DFT results

| compound | symmetry | system | functional | result | expt. |
|---|---|---|---|---|---|
| Zn2PoO3F2 | P-1 | - | r2SCAN+rVV10 | density ρ 6.63 g/cm³; atomization energy per atom 3.80 eV atom⁻¹ | - |
| KTlTe2 (potassium thallium telluride) | P6_3/mmc, #194 | - | r2SCAN+rVV10 | density ρ 5.32 g/cm³; ΔE vs. competing phases 59 meV per atom; atomization energy per atom 2.68 eV atom⁻¹ | - |
| Li3Ag2B2 | R-3m | - | r2SCAN+rVV10 | density ρ 4.75 g/cm³; atomization energy per atom 3.53 eV atom⁻¹; D(E_F) 0.227 per eV per atom | - |
| NaAgAl2Cl8 (sodium silver aluminum chloride) | I-4, #82 | - | r2SCAN+rVV10 | density ρ 2.74 g/cm³; atomization energy per atom 3.56 eV atom⁻¹ | - |
| ThBeB (thorium beryllium boride) | P-6m2, #187 | - | GGA-PBE | density ρ 9.09 g/cm³; ΔE vs. competing phases 113 meV per atom; atomization energy per atom 5.62 eV atom⁻¹; D(E_F) 0.77 per eV per atom | - |
| TlCuO | I-4m2 | - | r²SCAN | density ρ 8.28 g/cm³; ΔE vs. competing phases 16 meV per atom; atomization energy per atom 3.52 eV atom⁻¹ | - |
| BaHI | P4/nmm, #129 | - | GGA-PBEsol | density ρ 5.36 g/cm³ | density 4.8 g/cm³ (PbClF type, 298 K) |
| cubic Laves phase Co2Lu | - | - | r²SCAN | density ρ 11.09 g/cm³; ΔE vs. competing phases -26 meV per atom; atomization energy per atom 4.79 eV atom⁻¹; D(E_F) 1.10 per eV per atom | - |
| Br2CsF | P2/m, #10 | - | r²SCAN | density ρ 3.82 g/cm³; ΔE vs. competing phases 25 meV per atom; atomization energy per atom 2.53 eV atom⁻¹ | - |
| Nb-Mo-Al compound NbMo2Al | P4_2/mmc, #131 | - | GGA-PBEsol | density ρ 8.32 g/cm³; D(E_F) 0.62 per eV per atom | - |
| LiIrSe2 | P-3m1 | - | r²SCAN | density ρ 8.17 g/cm³; ΔE vs. competing phases 10 meV per atom; atomization energy per atom 4.20 eV atom⁻¹ | - |
| BHTc2 | P-3m1, #164 | - | r²SCAN | density ρ 9.25 g/cm³; ΔE vs. competing phases 277 meV per atom; atomization energy per atom 5.25 eV atom⁻¹; D(E_F) 0.68 per eV per atom | - |
| KCd2SnBi | Cmcm | no spin | r²SCAN | density ρ 6.24 g/cm³; atomization energy per atom 1.92 eV atom⁻¹; D(E_F) 0.263 per eV per atom | - |
| NaTiF5 (sodium titanium fluoride) | C2/c, #15 | - | r²SCAN | density ρ 2.72 g/cm³; atomization energy per atom 4.97 eV atom⁻¹ | - |
| NaSrCoH4 (sodium strontium cobalt hydride) | I-4m2, #119 | - | r²SCAN | density ρ 3.16 g/cm³; ΔE vs. competing phases 143 meV per atom; atomization energy per atom 2.72 eV atom⁻¹ | - |
| PaIr2BeSi (protactinium iridium beryllium silicide) | I4mm, #107 | - | r²SCAN | density ρ 13.86 g/cm³; ΔE vs. competing phases 14 meV per atom; atomization energy per atom 6.70 eV atom⁻¹; D(E_F) 0.60 per eV per atom | - |
| YCBr | C2/m | - | GGA-PBEsol | density ρ 4.61 g/cm³; D(E_F) 0.26 per eV per atom | - |
| SnNbS2 | P63/mmc | - | r2SCAN+rVV10 | density ρ 5.48 g/cm³; ΔE vs. competing phases -20 meV per atom; atomization energy per atom 5.11 eV atom⁻¹; D(E_F) 0.27 per eV per atom | density 5.51 g/cm³ (X-ray density, X-ray powder diffraction) |
| Cs-Hg-Pb-Bi compound Cs2Hg3PbBi4 | P4mm, #99 | - | r2SCAN+rVV10 | density ρ 9.17 g/cm³; ΔE vs. competing phases 38 meV per atom; atomization energy per atom 1.92 eV atom⁻¹; D(E_F) 0.33 per eV per atom | - |
| Na3BaSrN (sodium barium strontium nitride) | P2_1/m, #11 | - | r²SCAN | density ρ 2.38 g/cm³; ΔE vs. competing phases 10 meV per atom; atomization energy per atom 2.28 eV atom⁻¹; D(E_F) 0.42 per eV per atom | - |
| ordered Mg2.5Zn1.5Ta2O9 | P3, #143 | - | r2SCAN+rVV10 | density ρ 6.86 g/cm³; ΔE vs. competing phases 13 meV per atom; atomization energy per atom 6.14 eV atom⁻¹ | - |
| ordered K0.5Na0.5ZnAs | P-3m1, #164 | - | r²SCAN | density ρ 3.98 g/cm³; ΔE vs. competing phases -1 meV per atom; atomization energy per atom 2.34 eV atom⁻¹ | - |
| PtIn6Ga2O8 (platinum indium gallium oxide) | Fm-3m, #225 | - | r2SCAN+rVV10 | density ρ 7.65 g/cm³; ΔE vs. competing phases -36 meV per atom; atomization energy per atom 4.70 eV atom⁻¹ | - |
| Ca3BN3 | P4/mmm | - | r²SCAN | density ρ 2.82 g/cm³; ΔE vs. competing phases -53 meV per atom; atomization energy per atom 5.10 eV atom⁻¹ | - |